Computed values

Task: estimate the optB88-vdW result for Ag1 Ca1 La1 Y1 (P4mm) (remark: doubtful).
Answer: Fermi velocity averaged over the Fermi surface 2.443 10⁵ m/s

Task: estimate the PBEsol+DMFT result for the (0001) surface of Fe6 Ga1 (R-3m) (11.4 Å thin film).
Answer: largest screened d-shell local moment in the paramagnetic phase 2.729 μ_B and largest instantaneous d-shell moment m_inst 2.868 μ_B

Task: estimate the HSE12s result for the (001) surface of Cr1 W1 (P4/nmm) (18.0 Å thin film).
Answer: DOS within ~0.2 eV of E_F 0.624 states/eV per atom

Q: What does DFT-r2SCAN give for a neutral Cd antisite on the Sn site in Ag2 Cd1 Se4 Sn1 (Pm) (vs. pure elements, 32 atoms/cell)?
A: The formation energy E_f is 0.09 eV.

Q: What does r²SCAN+D3(BJ)+SOC give for Te incorporated on the As sublattice in As1 B4 P1 Sb2 (Pmm2) (1 out of 8)?
A: The calculated maximum gap around the Fermi energy is 0.226 eV and the calculated energy separation between the highest filled and lowest empty states is 0.000 eV.

Task: estimate the DFT-HSE06 result for the (010) surface of Cd3 Cl2 O2 (P2₁/c) (10.1 Å thin film).
Answer: electron affinity χ 4.35 eV

Task: estimate the PET-OMAD-S+D3(BJ) (machine-learned potential) result for Ga1 Mg1 N4 P1 Zn1 (Pc).
Answer: G_H 90.44 GPa, modulus of elasticity (Hill average) 232.5 GPa, Γ-point frequency of the computational cell's topmost phonon branch 926.4 1/cm, mixing enthalpy with respect to Pmn21 Mg₂GaPN₄ and Pmn21 Zn₂GaPN₄ -6.682 meV per atom, ν_H 0.285 and longitudinal wave speed c_L in a polycrystal 7.895 km s⁻¹

Q: What does MS0 give for Co4 Cu1 Ni6 Ru1 (I4/mmm)?
A: The DOS within ~0.4 eV of E_F is 0.757 states/eV per atom, the spin polarization near the Fermi level is -35.87 % and the largest local magnetic moment (spin contribution) is 1.984 μ_B.

Q: What does r²SCAN+rVV10 give for an isolated sheet of Co2 Mn1 Se6 (C2/m) (1-layer slab)?
A: The vacuum work function is 5.66 eV.

Q: What does PET-OMat-S (machine-learned potential) give for sodium tin bromide (Cmc2₁) (remark: doubtful: it includes the strain energy of another functional's geometry)?
A: The enthalpy of formation is -1.21 eV per atom.

Task: estimate the DFT-PBEsol result for the (11-20) surface of Br2 H1 K1 (P6₃/mmc) (5.1 Å thin film).
Answer: electron affinity χ 2.17 eV

Task: estimate the DFT-r2SCAN result for Ge4 Ru3 W1 (R3).
Answer: DOS within ~0.4 eV of E_F 0.579 states/eV per atom

Q: What does PET-OMat-S+D3(BJ) (machine-learned potential) give for the (11-20) surface of BaCaAs2 (P-6m2) (9.5 Å film)?
A: The E_surf is 0.84 J m-2.

Q: What does r²SCAN+SOC give for the (110) surface of Si4 Ta1 W1 (P4/mmm) (4.6 Å thin film)?
A: The DOS within ~0.2 eV of E_F is 0.607 states/eV per atom.

Task: estimate the DFT-HSE06 result for a neutral Cu-on-As antisite in CuGeAsSe (R3m) (28-atom cell, from the pure elements) (remark: doubtful: it includes the strain energy of another functional's geometry).
Answer: formation energy E_f 1.51 eV

Task: estimate the mBEEF result for Au incorporated on the Si sublattice in barium disilicide (P6/mmm) (4.17% Au doping) (remark: doubtful: the cells may differ in a second way, such as a distortion that only some of them made, so their differences needn't come from the stated change).
Answer: DOS within ~0.4 eV of E_F 0.427 states/eV per atom

Task: estimate the DFT-r2SCAN result for a neutral Ta antisite on the Nb site in N3 Nb1 Ta2 (Amm2) (30-atom host supercell).
Answer: mean radial shift ⟨Δr⟩ of the defect's first neighbours (negative if inward) -0.013 Å and largest displacement of a host atom 0.013 Å

Q: What does SevenNet-l3i5 (machine-learned potential) give for Ge incorporated on the As sublattice in As1 Pd2 Te1 (P2₁/c) (1 out of 8) (remark: doubtful: it relaxed to a cell whose proportions differ from the given one's by over 8%)?
A: The substitution energy is -0.34 eV.

Task: estimate the DFT-PBEsol result for V4MnAl (P4/mmm).
Answer: stiffness matrix element C33 234.7 GPa, stiffness matrix element C44 71.09 GPa, ν_H 0.348, longitudinal wave speed c_L in a polycrystal 6.729 km s⁻¹, aggregate shear-wave velocity V_S 3.250 km s⁻¹ and elastic-constant Debye temperature T_D 464.9 K

In experiments on bulk Cu2CdSiS4 (orthorhombic, Pmn21), the band gap is 2.45 eV.
Q: What does HISS give for the (100) surface of Cu2CdSiS4 (I-42m) (8.1 Å film)?
A: The calculated smallest direct gap is 1.879 eV.

Task: estimate the PET-OMat-S (machine-learned potential) result for Ca substituting for Ba (site 1 of 2) in Ba4La3YTe8 (R-3m) (1 in 8).
Answer: substitution energy 0.75 eV

Q: What does DFT (LDA) give for the (110) surface of Ta5W (P4/mmm) (6.9 Å film)?
A: The DOS within ~0.2 eV of E_F is 1.127 states/eV per atom.

Task: estimate the PBE0 result for a neutral F interstitial in NaSrVF6 (P312) (27-atom cell) (remark: doubtful).
Answer: calculated maximum gap around the Fermi energy 3.103 eV

Q: What does DFT-PBEsol give for the (100) surface of Ba4 O1 Zn1 (Cmcm) (10.2 Å thin film)?
A: The E_surf is 0.31 J m-2.